Simulation summary

We ran r2SCAN meta-GGA on RbCuZrS3 in Pnma and found that its density is 3.94 g/cm³, its energy above competing phases is 14 meV/atom and its cohesive energy is 4.68 eV/atom.

We ran r2SCAN meta-GGA on orthorhombic Al8Mo11ReN24 in Pmm2, #25 and found that its volume is 10 Å³ per atom.

When cubic Rb2TlBO3 in P2_13, #198 is calculated with r2SCAN meta-GGA, the volume is 20 Å³ per atom.

We ran r2SCAN meta-GGA on the (112) surface of TiNiAl in Imma and found that its work function is 4.4 eV.

When orthorhombic ZnBeTe2 in Pmc2_1, #26 is calculated with r2SCAN meta-GGA, the bulk modulus is 54 GPa.

When CsMg6Ti11Cd3ZnB30 in P3m1 is calculated with r2SCAN meta-GGA, the energy of formation is -0.7 eV per atom.

When the (012) surface of BiNbO4 in P-1 is calculated with r2SCAN meta-GGA, the surface energy is 0.7 J/m².

We ran r2SCAN+U on Sr12Fe7WO28 in P4mm (remark: the crystal is unstable) and found that its energy to give off O2 is -1.15 eV per molecule.

We ran r2SCAN meta-GGA on orthorhombic WNiBe in Ama2, #40 and found that its bulk modulus is 260 GPa.

When H in an interstitial position (H_{i}) in cubic Mg7MnO8 in Fm-3m, #225 is calculated with r2SCAN+U, the binding energy of one added H atom is -3.23 eV, the volume that one added H atom takes up is 3.9 Å³ and the change of the cell's net moment with one H atom added is 1 μB.

We ran r2SCAN meta-GGA on an orthorhombic Sc2Fe2RuAl(021) slab in Cmcm, #63 and found that its work function is 3.4 eV.

We ran HSE06 hybrid DFT on monoclinic NaBa2YTi4O12 in P2/c, #13 and found that its volume is 16 Å³ per atom.

We ran r2SCAN meta-GGA on Hf2ReRh in P4/mmm and found that its density is 15.54 g/cm³, its cohesive energy is 7.18 eV/atom and its states at Fermi level is 0.293 per eV per atom.

We ran r2SCAN+rVV10 on a hexagonal CsSc3O5(0001) slab in P-6m2, #187 (remark: may be polar) and found that its surface energy is 2.2 J/m².

When a monoclinic Ac3AlO6(11-2) slab in P2_1/c, #14 is calculated with r2SCAN meta-GGA, the surface energy is 0.8 J/m².

When monoclinic Ba2B2O5 in P2_1, #4 is calculated with r2SCAN meta-GGA, the energy of formation is -3.0 eV per atom.